## Si(110) surface with all other sites capped by H, band of the bend of GeH bonded to Si (one mode per cell) at the reacting site after the step GeH3* → GeH* + H2(g) (at two bonded surface atoms (Si-GeH3 and Si-H)), computational cell 1.3 nm² in area
r2SCAN+rVV10 results
remark: not checked against measurements; this method's intensities are noisy on Si and Ge, and weak ones by twofold or more; the product may have lower forms
infrared intensity per cell for polarization perpendicular to the surface: 1.1 km/mol

## α-cristobalite SiO2(101) with 4.9 NH2 per nm², band of the rock of NH2 bonded to Si (one mode per cell) at the reacting site before the step N-H* + SiMe3(NMe2) → N-SiMe3* + HNMe2, 1.6 nm² cell
DFT-PBEsol results
remark: not checked against measurements; one of several forms of this termination; rough, from few k-points
IR band intensity per simulation cell (sum over both field directions parallel to the surface): 180 km/mol